We ran r2SCAN meta-GGA on 4H-SiC (P63mc) with As on 0.781% of the Si sites (3.8×10²⁰ cm⁻³) (periodic array of neutral dopants, site beside 4 C (quasi-cubic), at the undoped r2SCAN lattice, a competing form, moved to the site beside 4 C (hexagonal), site symmetry 3m) (remark: not checked against measurements) and found that its energy relative to the preferred form with site symmetry 3m is 0.02 eV, its mean nearest-neighbor distance of As is 1.932 Å, its shortest nearest-neighbor distance of As is 1.930 Å, its longest nearest-neighbor distance of As is 1.940 Å and its displacement of As from the lattice site is 0.00 Å.